Simulation summary

With r²SCAN, we obtain for Li2CPN in Fmm2, No. 42 (remark: doubtful: it includes the strain energy of another functional's geometry) an energy relative to the composition-weighted average of Li2CN2 and Li2CP2 in their I4/mmm forms of 53.70 meV atom⁻¹.
Calculations on Li4C2P3N in Amm2, No. 38 with GGA-PBEsol yield an energy relative to the composition-weighted average of Li2CN2 and Li2CP2 in their I4/mmm forms of 24.40 meV atom⁻¹.